DFT results

Crystal & Case & Functional & Length of the Ga-Cl bond to be cleaved, before cleavage [angstrom] \\
\hline
otherwise clean GaSb(110) surface & reaction Cl* → Cl(g) (desorption of a radical) at a surface Ga atom, next to an unterminated Sb atom, 1.58 nm² supercell & r2SCAN+rVV10 & 2.22 \\